{"formula": "BaSb2Se4", "sg": "Cc", "xc": "r2SCAN+rVV10", "computed smallest direct gap [eV]": 1.62, "computed electronic band gap Eg with SOC included [eV]": 1.49}
{"formula": "CaCuO(AsO4)", "sg": "P212121", "xc": "DFT-HSE06", "computed smallest direct gap [eV]": 2.54, "computed electronic band gap Eg with SOC included [eV]": 2.36}
{"formula": "Tl6SnCl8", "sg": "R-3", "xc": "r2SCAN+rVV10", "computed smallest direct gap [eV]": 3.08, "computed electronic band gap Eg with SOC included [eV]": 2.79}
{"formula": "double perovskite Ca2LuNbO6", "xc": "DFT-r2SCAN", "computed smallest direct gap [eV]": 3.79}
{"formula": "Cu(C2SO4F3)2·4H2O", "sg": "P-1", "xc": "r2SCAN+rVV10", "computed smallest direct gap [eV]": 1.91}
{"formula": "Cs3GaP2", "sg": "P21/c", "xc": "DFT-HSE06", "computed smallest direct gap [eV]": 1.82, "computed electronic band gap Eg with SOC included [eV]": 1.80}
{"formula": "NaErO2", "sg": "R-3m", "xc": "DFT-HSE06", "remark": "4f levels left out", "computed smallest direct gap [eV]": 5.88}
{"formula": "Tl4PuO5", "sg": "I4/m", "xc": "DFT-HSE06", "computed smallest direct gap [eV]": 1.82}